According to hybrid DFT (HSE06), ilmenite-type magnesium metatitanate ([0001] axis strained uniaxially by -3%) has a ⟨ε$_{⊥}$⟩ of 0.546 %.

At the DFT (r2SCAN) level, VWCN (P3m1) (+0.8% uniaxial strain along [1-100]) shows a ⟨ε$_{⊥}$⟩ of -0.209 %.

At the DFT (r2SCAN) level, hexagonal RhScGe (P$\bar{6}$2m) ([11$\bar{2}$0] axis strained uniaxially by +1.6%) shows a ⟨ε$_{⊥}$⟩ of -0.482 %.

According to DFT-PBEsol, Mn3P (I-4) (+0.8% uniaxial strain along [001]) has a ⟨ε$_{⊥}$⟩ of -0.231 %.

According to hybrid DFT (HSE06), rhombohedral Al$_{6}$Si$_{5}$ (R$\bar{3}$c) ([0001] axis strained uniaxially by -1%) has a ⟨ε$_{⊥}$⟩ of 0.232 %.

At the r2SCAN+D3(BJ) level, trigonal PtTiSe$_{2}$Te$_{2}$ (P3m1) ([1$\bar{1}$00] axis strained uniaxially by -3%) shows a ⟨ε$_{⊥}$⟩ of 1.338 %.

According to DFT (r2SCAN), hexagonal molybdenum mononitride (P6$_{3}$/mmc) ([1$\bar{1}$00] axis strained uniaxially by +0.8%) has a ⟨ε$_{⊥}$⟩ of -0.186 %.

According to DFT (r2SCAN), rhombohedral Al$_{2}$In$_{3}$P$_{2}$Sb$_{3}$ (R3m) ([1$\bar{1}$00] axis strained uniaxially by -1.2%) has a ⟨ε$_{⊥}$⟩ of 0.324 %.

According to DFT-PBEsol, monoclinic CuNi$_{2}$Se$_{6}$ (C2/m) ([010] axis strained uniaxially by +1%) (remark: doubtful: the k-mesh, or the interpolation on it, may be too coarse) has a ⟨ε$_{⊥}$⟩ of -0.456 %.

At the DFT (r2SCAN) level, rhombohedral GaIrRuCr (R3m) ([1$\bar{1}$00] axis strained uniaxially by -2%) shows a ⟨ε$_{⊥}$⟩ of 0.523 %.

At the DFT (r2SCAN) level, hexagonal CoHf$_{6}$Se$_{2}$ (P$\bar{6}$2m) ([1$\bar{1}$00] axis strained uniaxially by +2.4%) shows a ⟨ε$_{⊥}$⟩ of -0.672 %.

At the DFT (r2SCAN) level, Sr3BiO6 (R-3) (+1% uniaxial strain along [0001]) shows a ⟨ε$_{⊥}$⟩ of -0.197 %.

At the hybrid DFT (HSE06) level, hexagonal silicon dioxide (P6$_{2}$22) ([0001] axis strained uniaxially by -2.4%) shows a ⟨ε$_{⊥}$⟩ of 0.984 %.

At the DFT-PBEsol level, trigonal Ti$_{3}$HfSi$_{2}$C$_{6}$ (P3m1) ([11$\bar{2}$0] axis strained uniaxially by +0.8%) shows a ⟨ε$_{⊥}$⟩ of -0.239 %.

According to DFT (r2SCAN), tetragonal GaCu$_{8}$ (I4/mmm) ([001] axis strained uniaxially by -1%) has a ⟨ε$_{⊥}$⟩ of 0.462 %.

According to DFT (r2SCAN), hexagonal Ga$_{2}$Mo$_{2}$C (P6$_{3}$/mmc) ([0001] axis strained uniaxially by -1.6%) has a ⟨ε$_{⊥}$⟩ of 0.540 %.

At the DFT-PBEsol level, NpNi2Ge2 (P4/mmm) (+1.5% uniaxial strain along [001]) (remark: doubtful: the reference from which the result counts may be unsound) shows a ⟨ε$_{⊥}$⟩ of -0.989 %.

According to DFT (r2SCAN), Ga2AlB2P5 (R3m) (-1% uniaxial strain along [0001]) has a ⟨ε$_{⊥}$⟩ of 0.200 %.

At the DFT (r2SCAN) level, Ni12AlSi3 (P4/mmm) (+1.5% uniaxial strain along [001]) shows a ⟨ε$_{⊥}$⟩ of -0.503 %.

At the DFT (r2SCAN) level, RbVBr3 (P63/mmc) (-0.75% uniaxial strain along [1-100]) shows a ⟨ε$_{⊥}$⟩ of 0.165 %.

According to hybrid DFT (HSE06), tetragonal cesium copper tribromide (I4/mmm) ([001] axis strained uniaxially by +1.6%) has a ⟨ε$_{⊥}$⟩ of -0.268 %.

At the DFT-PBEsol level, tetragonal PtCo$_{8}$ (I4/mmm) ([110] axis strained uniaxially by +0.5%) shows a ⟨ε$_{⊥}$⟩ of -0.183 %.

At the DFT-PBEsol level, tetragonal Pb$_{3}$SnZn$_{2}$Rh$_{8}$Fe$_{2}$ (I4/mmm) ([001] axis strained uniaxially by -0.8%) shows a ⟨ε$_{⊥}$⟩ of 0.346 %.

According to DFT-PBEsol, UNi2P2 (I4/mmm) (+2.25% uniaxial strain along [110]) has a ⟨ε$_{⊥}$⟩ of -0.744 %.

According to DFT (r2SCAN), rhombohedral AlIn$_{3}$P$_{4}$ (R$\bar{3}$m) ([0001] axis strained uniaxially by +1.5%) has a ⟨ε$_{⊥}$⟩ of -0.434 %.

At the hybrid DFT (HSE06) level, In2Al5P5Sb2 (R3m) (-1.5% uniaxial strain along [11-20]) shows a ⟨ε$_{⊥}$⟩ of 0.370 %.

At the DFT (r2SCAN) level, tetragonal La$_{5}$SbBi$_{4}$ (I4/m) ([001] axis strained uniaxially by +2%) shows a ⟨ε$_{⊥}$⟩ of -0.221 %.

According to DFT (r2SCAN), Cu2ZnGeTe4 (I-4) (+1% uniaxial strain along [001]) has a ⟨ε$_{⊥}$⟩ of -0.350 %.

At the DFT-PBEsol level, CrIr3 (P63/mmc) (+1.5% uniaxial strain along [0001]) shows a ⟨ε$_{⊥}$⟩ of -0.324 %.

According to DFT (r2SCAN), W2C (P-31m) (+1.6% uniaxial strain along [0001]) has a ⟨ε$_{⊥}$⟩ of -0.554 %.

According to DFT-PBEsol, hexagonal Fe$_{6}$TiGe$_{4}$Si$_{2}$ (P6/mmm) ([1$\bar{1}$00] axis strained uniaxially by +1.5%) (remark: doubtful) has a ⟨ε$_{⊥}$⟩ of -0.379 %.

At the DFT (r2SCAN) level, Zr6N (P-31m) (-1% uniaxial strain along [11-20]) shows a ⟨ε$_{⊥}$⟩ of 0.276 %.